Calculated properties

rev-vdW-DF2 gives SiH2Cl adsorbed on a CoSi2(111) slab, Si-terminated and precovered with 3.4 EtCp per nm² (supercell area of 1.49 nm²) (remark: this method missed its lab check on clean surfaces; the layer has a lower arrangement that the search missed; the clean surface's cell may differ in width) a weakening of adsorption relative to the clean surface (positive if weaker) of 0.82 eV.
r2SCAN+rVV10 gives a neutral P atom on As's site in clean GaAs(110) (ε_∥ = +3.0%) (1.44 nm² supercell) (remark: this method missed its lab check) a segregation energy, 6th atomic layer → first (top) atomic layer (negative = favourable) of 0.14 eV, a segregation energy, 6th atomic layer → 2nd atomic layer (negative = favourable) of -0.01 eV, a 6th-to-3rd-layer segregation energy, negative when segregation is favoured of 0.02 eV and a layer-6-to-layer-4 segregation energy, negative values favour segregation of 0.00 eV.
r2SCAN meta-GGA predicts that a pair made of oxygen-site fluorine and silicon-site zirconium in alpha-quartz silica in P3_221 (global-minimum configuration found for each charge state) (remark: not checked against measurements) has a charge-state transition level (+/-) referenced to the VBM of 4.42 eV, a pressure coefficient of the (+1/-1) transition level relative to the valence band maximum of 64 meV/GPa and a pressure coefficient of the (+1/-1) transition level relative to the conduction band, as depth below the CBM of 29 meV/GPa.
r2SCAN on HSE06 geometries gives N on O's site next to S on O's site in wurtzite ZnO in P63mc (charge 0, spin 1/2, about Cs symmetry, nucleus: N with 4 Zn at 1.97 to 1.98 Å, part of the defect and with the most spin) (remark: in a test radical the isotropic part was over 25% off the all-electron value) a ¹⁴N isotropic hyperfine coupling constant of 42.5 MHz and a nitrogen-14 anisotropic hyperfine parameter (A∥ − a)/2 of 29.2 MHz.
DD-PBE0 on HSE06 geometries gives N on O's site next to Sr on Hf's site in monoclinic HfO2 in P21/c (charge +2, spin 1/2, on the O site with 3 Hf at a mean 2.08 Å, about C1 symmetry, nucleus: Sr with 7 O at 2.27 to 3.03 Å and 1 N at 2.99 Å, part of the defect, 2.99 Å from the atom with the most spin) (remark: the isotropic part lacks core polarization) a strontium-87 Fermi-contact hyperfine coupling of 0.45 MHz and an axial hyperfine constant b(⁸⁷Sr) (with A∥ = a + 2b) of -0.11 MHz.
RPBE gives In_n (n = 4) on O-precovered Mo(110) (½ ML O in threefold hollows, 2×1 periodicity) (without surface reaction) (remark: the same calculation in r2SCAN+rVV10 missed its lab check) a heaped or upright form energy, taken relative to the flat-lying form of 0.37 eV.
dielectric-dependent r2SCAN hybrid on r2SCAN geometries gives phosphorus on the nitrogen sublattice at a threading edge dislocation with b = 1/3⟨11-20⟩ in aluminum nitride (AlN) in P6_3mc (Burgers vector 1/3⟨11-20⟩, line along [0001], glide plane (1-100), core structure: 4 ring, one defect per 10.0 Å of line) (remark: the same calculation in r2SCAN missed its lab check in Si; the clean core has a lower form, which was corrected for; the core shifts or is rebuilt, so it depends on the defects' spacing) a defect–dislocation binding energy for q = 0, positive for attraction of 3.89 eV.
harmonic transition-state theory on r2SCAN+rVV10//rev-vdW-DF2 predicts that the reaction Ru(Me-amd)2(CO)2* → Ru(CH3NC(CH3)NCH2)(Me-amd)(CO)2* + H* on Ru(10-15) precovered with 5.9 Al per nm² (1.69 nm² cell, Me-amd: N,N'-dimethylacetamidinate) (remark: the same calculation in rev-vdW-DF2 missed its lab check on clean surfaces' barriers; may be too fast, as any rise to the separated fragments isn't counted) has a log10 of the forward rate constant in s⁻¹ at 200 °C of 6.1, a log10 of the forward rate constant in s⁻¹ at 300 °C of 7.5, a log10 of the forward rate constant in s⁻¹ at 400 °C of 8.5 and a log10 of the reactive sticking coefficient at 300 °C of 0.0.